Compound  Space group  System  Method  Remark  Result
B27-TiB  -  -  LAK  not checked against measurements  specific Sharvin conductance, (001) plane 0.558 ×10¹⁵ S/m²; specific Sharvin conductance, (100) plane 0.505 ×10¹⁵ S/m²; specific Sharvin conductance, (010) plane 1.02 ×10¹⁵ S/m²; specific Sharvin conductance, (110) plane 0.936 ×10¹⁵ S/m²; specific Sharvin conductance, (101) plane 0.532 ×10¹⁵ S/m²; specific Sharvin conductance, (011) plane 0.892 ×10¹⁵ S/m²
E-phase TiNiSi  -  r2SCAN structure, axes b < a < c  LAK  -  specific Sharvin conductance, (111) plane 0.0742 ×10¹⁵ S/m²
LuZn3  Pnma  r2SCAN structure, axes b < a < c  r²SCAN  -  specific Sharvin conductance, (111) plane 0.508 ×10¹⁵ S/m²
NaZn4Sb3  No. 194  r2SCAN structure  LAK  its Fermi surface is small, so slight doping could change this greatly; it has a gap, or nearly one, in some functional, so may be no metal  specific Sharvin conductance, (0001) plane 0.00607 ×10¹⁵ S/m²; specific Sharvin conductance, (10-10) plane 0.0181 ×10¹⁵ S/m²; specific Sharvin conductance, (11-20) plane 0.0184 ×10¹⁵ S/m²; specific Sharvin conductance, (10-11) plane 0.0179 ×10¹⁵ S/m²
Rh4Pb5  No. 69  r2SCAN structure, axes a < b < c  GGA-PBEsol  -  specific Sharvin conductance, (111) plane 0.253 ×10¹⁵ S/m²
LaPd2As2  I4/mmm  r2SCAN structure  LAK  -  specific Sharvin conductance, (001) plane 0.426 ×10¹⁵ S/m²; specific Sharvin conductance, (100) plane 0.349 ×10¹⁵ S/m²; specific Sharvin conductance, (110) plane 0.361 ×10¹⁵ S/m²; specific Sharvin conductance, (101) plane 0.371 ×10¹⁵ S/m²; specific Sharvin conductance, (111) plane 0.372 ×10¹⁵ S/m²
HfOsSi  No. 46  r2SCAN structure, axes c < a < b  r²SCAN  -  specific Sharvin conductance, (111) plane 0.248 ×10¹⁵ S/m²
B2 ScIr  Pm-3m  r2SCAN structure  r2SCAN + spin-orbit coupling  -  specific Sharvin conductance, (001) plane 0.180 ×10¹⁵ S/m²; specific Sharvin conductance, (110) plane 0.196 ×10¹⁵ S/m²; specific Sharvin conductance, (111) plane 0.199 ×10¹⁵ S/m²
ZrMo2 Laves phase  -  r2SCAN structure  r2SCAN + spin-orbit coupling  -  specific Sharvin conductance, (001) plane 0.620 ×10¹⁵ S/m²; specific Sharvin conductance, (110) plane 0.626 ×10¹⁵ S/m²; specific Sharvin conductance, (111) plane 0.610 ×10¹⁵ S/m²
WCoP  No. 62  r2SCAN structure, axes b < a < c  r²SCAN  -  specific Sharvin conductance, (111) plane 0.380 ×10¹⁵ S/m²
LuRuB2  No. 62  r2SCAN structure, axes b < a < c  r2SCAN + spin-orbit coupling  -  specific Sharvin conductance, (001) plane 0.298 ×10¹⁵ S/m²; specific Sharvin conductance, (100) plane 0.298 ×10¹⁵ S/m²; specific Sharvin conductance, (010) plane 0.327 ×10¹⁵ S/m²; specific Sharvin conductance, (110) plane 0.314 ×10¹⁵ S/m²; specific Sharvin conductance, (101) plane 0.298 ×10¹⁵ S/m²; specific Sharvin conductance, (011) plane 0.320 ×10¹⁵ S/m²
Zr5AgIn3  No. 193  r2SCAN structure  HSE06  -  specific Sharvin conductance, (0001) plane 0.590 ×10¹⁵ S/m²; specific Sharvin conductance, (10-10) plane 0.276 ×10¹⁵ S/m²; specific Sharvin conductance, (11-20) plane 0.276 ×10¹⁵ S/m²; specific Sharvin conductance, (10-11) plane 0.493 ×10¹⁵ S/m²